formula, space group, case, functional, theoretical smallest direct gap [eV]
rhombohedral ScInSb2S6, "R3m, No. 160", ε_biax = -3% in the (0001) plane, DFT-r2SCAN, 1.108